formula; space group; case; theory; remark; result
sinoite (disilicon dinitride oxide); -; vanadium substitutional on silicon, charge -1, spin 1, about C1 symmetry, nucleus: O with 1 Si at 1.59 Å and 1 V at 1.81 Å, 1.81 Å from the atom with the most spin; r²SCAN on HSE06 geometries; -; "¹⁷O quadrupole coupling constant -2.38 MHz; N↑ − N↓ in the atom's Voronoi cell 0.024 electrons"
theta-aluminum oxide; -; missing aluminum atom neighboring a gallium substitutional on aluminum, charge -2, spin 1/2, on the Al site with 4 O at a mean 1.77 Å and the Al site with 4 O at a mean 1.77 Å, about C1 symmetry, nucleus: O with 4 Al at 1.80 to 2.07 Å, 2.62 Å from the atom with the most spin; r²SCAN on HSE06 geometries; -; "¹⁷O quadrupole coupling constant -0.89 MHz; N↑ − N↓ in the atom's Voronoi cell 0.036 electrons"
alpha-quartz SiO2; P3221; Mg on Si's site next to S on O's site, charge -1, spin 1/2, about C1 symmetry, nucleus: O with 2 Si at 1.61 Å, 3.08 Å from the atom with the most spin; r²SCAN on HSE06 geometries; -; "¹⁷O quadrupole coupling constant -4.86 MHz; N↑ − N↓ in the atom's Voronoi cell 0.011 electrons"
baddeleyite (zirconium dioxide); -; nitrogen substitutional on oxygen neighboring a hafnium substitutional on zirconium, charge +2, spin 1/2, on the O site with 3 Zr at a mean 2.09 Å, about C1 symmetry, nucleus: O with 3 Zr at 2.07 to 2.17 Å, 2.63 Å from the atom with the most spin; r²SCAN on HSE06 geometries; -; "¹⁷O quadrupole coupling constant 0.47 MHz; N↑ − N↓ in the atom's Voronoi cell 0.032 electrons"
rock-salt magnesia; -; missing magnesium atom neighboring a nitrogen substitutional on oxygen, charge -1, spin 1, about C2v symmetry, nucleus: O with 6 Mg at 2.09 to 2.15 Å, 2.97 Å from the atom with the most spin, mean of 4 alike; r²SCAN on HSE06 geometries; -; "¹⁷O quadrupole coupling constant 0.49 MHz; N↑ − N↓ in the atom's Voronoi cell 0.029 electrons"
HfZrO4 (HZO); Pc; missing oxygen atom neighboring a gallium substitutional on hafnium, polar orthorhombic phase, Hf and Zr in alternate (001) planes, charge -2, spin 1/2, on the O site with 2 Hf and 1 Zr at a mean 2.11 Å, about C1 symmetry, nucleus: O with 2 Zr at 2.10 to 2.15 Å and 1 Hf at 2.14 Å, 4.08 Å from the atom with the most spin; r²SCAN on HSE06 geometries; -; "¹⁷O quadrupole coupling constant -1.23 MHz; N↑ − N↓ in the atom's Voronoi cell 0.015 electrons"
m-hafnia; -; silver substitutional on hafnium, charge -2, spin 1/2, about C1 symmetry, nucleus: O with 3 Hf at 2.13 to 2.19 Å and 1 Ag at 2.23 Å, 2.23 Å from the atom with the most spin; r²SCAN on HSE06 geometries; -; "¹⁷O quadrupole coupling constant -1.55 MHz; N↑ − N↓ in the atom's Voronoi cell 0.117 electrons"
HfSiO4; I41/amd; Zn on Hf's site, charge -1, spin 1/2, about Cs symmetry, nucleus: O with 1 Si at 1.57 Å and 1 Hf at 2.09 Å, 2.54 Å from the atom with the most spin; HSE06 hybrid DFT; "this charge is never the stable one; the sign means little, as η is near 1"; "¹⁷O quadrupole coupling constant 3.26 MHz; EFG asymmetry parameter η 0.92"
cubic yttria; Ia-3; missing oxygen atom neighboring a fluorine substitutional on oxygen, charge 0, spin 1/2, about C1 symmetry, nucleus: O with 4 Y at 2.21 to 2.29 Å, 4.4 Å from the atom with the most spin; r²SCAN on HSE06 geometries; the sign means little, as η is near 1; ¹⁷O quadrupole coupling constant 1.14 MHz
antiferrodistortive STO; -; ruthenium substitutional on titanium, charge +2, spin 1, about C1 symmetry, nucleus: O with 1 Ru at 1.91 Å, 1 Ti at 2.09 Å and 3 Sr at 2.75 to 2.79 Å, 1.91 Å from the atom with the most spin; r²SCAN on HSE06 geometries; some of the distortion may be the host's own; "¹⁷O quadrupole coupling constant -4.69 MHz; N↑ − N↓ in the atom's Voronoi cell 0.184 electrons"
A-type lanthana; -; nitrogen substitutional on oxygen neighboring a nitrogen substitutional on oxygen, charge +3, spin 1/2, on the O site with 4 La at a mean 2.39 Å and the O site with 4 La at a mean 2.39 Å, about Ci symmetry, nucleus: O with 4 La at 2.38 to 2.46 Å, 2.87 Å from the atom with the most spin, mean of 2 alike; r²SCAN on HSE06 geometries; -; "¹⁷O quadrupole coupling constant -0.56 MHz; N↑ − N↓ in the atom's Voronoi cell 0.014 electrons"
anatase titania; -; vanadium substitutional on titanium, charge 0, spin 1/2, about Cs symmetry, nucleus: O with 1 V at 1.77 Å and 2 Ti at 2.05 to 2.07 Å, 1.77 Å from the atom with the most spin; r²SCAN on HSE06 geometries; -; "¹⁷O quadrupole coupling constant -1.43 MHz; N↑ − N↓ in the atom's Voronoi cell -0.045 electrons"
rutile germania; P42/mnm; iron substitutional on germanium, charge -1, spin 5/2, about D2h symmetry, nucleus: O with 2 Ge at 1.84 to 1.85 Å and 1 Fe at 1.96 Å, 1.96 Å from the atom with the most spin, mean of 4 alike; PBEsol on HSE06 geometries; the sign means little, as η is near 1; ¹⁷O quadrupole coupling constant 5.92 MHz